DFT results

Formula	Space group	System	Functional	Average outward breathing displacement of the defect's nearest neighbours [angstrom]	Largest displacement magnitude among host-lattice atoms [angstrom]
eta2-AlCu	-	neutral aluminum on the copper site (site 1 of 3), simulation box of 30 atoms	DFT (PBE)	0.050	0.130
CoPd3	Pm-3m	neutral Co-on-Pd antisite, 32-atom cell	DFT (PBE)	-0.046	0.052
TaWMo$_2$P$_4$	Amm2	neutral molybdenum vacancy defect (site 1 of 2), simulation box of 24 atoms	r2SCAN meta-GGA	-0.039	0.069
WO3	P4/mmm	neutral W vacancy, under -0.5% of biaxial strain in the (001) plane, 32-atom cell	DFT (PBEsol)	-0.059	0.212
HgZnSeTe	P3m1	neutral Se vacancy, 36-atom cell	r2SCAN meta-GGA	-0.367	0.745
CdHgZnTe$_3$	P3m1	neutral mercury on the zinc site, simulation box of 24 atoms	DFT (PBEsol)	0.133	0.147
SnSi$_4$C$_5$	R3m	neutral carbon on the silicon site (site 3 of 4), simulation box of 40 atoms	DFT (PBEsol)	-0.195	0.255
3C-aluminium nitride	-	neutral aluminum on the nitrogen site, simulation box of 32 atoms	DFT (PBE)	0.400	0.400
CuRh$_2$S$_4$	I4$_1$/amd	neutral sulfur vacancy defect, simulation box of 28 atoms	DFT (PBE)	0.167	0.502
Pt$_5$InAs	P4/mmm	neutral arsenic on the indium site, simulation box of 28 atoms	DFT (PBE)	-0.016	0.026
Sc3Ga2AlN6	Cm	neutral Ga vacancy (site 2 of 2), 36-atom cell	r2SCAN meta-GGA	0.284	0.335
MgCdZn2O4	P3m1	neutral O vacancy (site 7 of 8), 48-atom cell	DFT (PBE)	-0.186	0.332